compound, functional, interfacial energy [J/m2]
YSi on SiGe (110), r²SCAN, 0.71